DFT results

We ran rev-vdW-DF2//r²SCAN+rVV10 on the reaction AsH3(g) → AsH2* + H* (dissociative adsorption) at two neighbouring rebonded atoms at a step's foot (bare Si and bare Si) on clean Si(001)-(2×1) terraces separated by rebonded SB steps (cell cross-section 4.73 nm² parallel to the surface) (remark: r2SCAN+rVV10 missed its lab check on barriers; a structure isn't fully relaxed; its electronic state is in doubt; the steps were kept buckled, though a level form with spins is lower in some methods) and found that its ΔE‡_rev is 2.07 eV.